First-principles data

Task: estimate the HSE06 result for a Ga atom (bonded to 4 N at 1.95 to 1.96 Å; 5.8 Å into the Al0.25Ga0.75N from the interface at the metal face (0001) of Al0.25Ga0.75N) in a stack of Al<sub>0.25</sub>Ga<sub>0.75</sub>N with SiO<sub>2</sub> films on its polar faces (remark: one small model of the interface).
Answer: intrinsic-atomic-orbital (IAO) charge of Ga (ground state) 0.85 e

Q: What does HSE06 give for a Ga atom (bonded to 3 O at 1.78 to 1.81 Å and 1 F at 1.95 Å; bonded to the added F; 0.5 Å into the β-Ga2O3 from the interface) at an O vacancy with added F (charge +1; 1.1 Å into the β-Ga2O3 from the interface) in a stack of β-Ga<sub>2</sub>O<sub>3</sub>(-201) capped with amorphous Al<sub>2</sub>O<sub>3</sub> (remark: one small model of the interface; the glass has partly ordered)?
A: The intrinsic-atomic-orbital (IAO) charge of Ga (ground state) is 1.20 e.

Q: What does HSE06 give for a Ga atom (bonded to 4 As at 2.48 to 2.50 Å; 8.4 Å into the In0.5Ga0.5As from the interface) in a stack of Al<sub>2</sub>O<sub>3</sub>/As-terminated In<sub>0.5</sub>Ga<sub>0.5</sub>As(001) (remark: one small model of the interface; the alloy is an ordered stand-in)?
A: The intrinsic-atomic-orbital (IAO) charge of Ga (ground state) is 0.10 e.

Q: What does HSE06 give for a Ga atom (bonded to 5 O at 1.84 to 2.01 Å; 4.6 Å into the amorphous InGaZn4O7 from the interface) in a stack of bilayer of a-Al<sub>2</sub>O<sub>3</sub> on top of a-InGaZn<sub>4</sub>O<sub>7</sub> (remark: one small model of the interface)?
A: The intrinsic-atomic-orbital (IAO) charge of Ga (ground state) is 0.96 e.

Task: estimate the HSE06 result for a Ga atom (bonded to 4 As at 2.45 Å; 9.2 Å into the GaAs from the interface) in a stack of In<sub>0.5</sub>Ga<sub>0.5</sub>P grown pseudomorphically on GaAs(001) (remark: one small model of the interface; the alloy is an ordered stand-in).
Answer: intrinsic-atomic-orbital (IAO) charge of Ga (ground state) 0.08 e

Task: estimate the HSE06 result for a Ga atom (bonded to 5 O at 1.85 to 2.01 Å; 1.9 Å from the defect's centre; 0.8 Å into the amorphous In3GaZn2O8 from the interface) at an O vacancy (charge +2; 0.1 Å into the amorphous In3GaZn2O8 from the interface) in a stack of bilayer of a-Al<sub>2</sub>O<sub>3</sub> on top of a-In<sub>3</sub>GaZn<sub>2</sub>O<sub>8</sub> (remark: one small model of the interface; includes a wider rearrangement of the stack; atoms move off their sites).
Answer: intrinsic-atomic-orbital (IAO) charge of Ga (ground state) 1.12 e

Q: What does HSE06 give for a Ga atom (bonded to 5 O at 1.89 to 2.03 Å; 0.2 Å into the amorphous InGa3Zn2O8 from the interface) in a stack of amorphous HfO2 on amorphous InGa3Zn2O8 (remark: one small model of the interface)?
A: The intrinsic-atomic-orbital (IAO) charge of Ga (ground state) is 1.06 e.

Task: estimate the HSE06 result for a Ga atom (bonded to 4 O at 1.79 to 1.94 Å; 5.2 Å into the amorphous InGaZn4O7 from the interface) in a stack of bilayer of a-HfO<sub>2</sub> on top of a-InGaZn<sub>4</sub>O<sub>7</sub> (remark: one small model of the interface).
Answer: intrinsic-atomic-orbital (IAO) charge of Ga (ground state) 1.02 e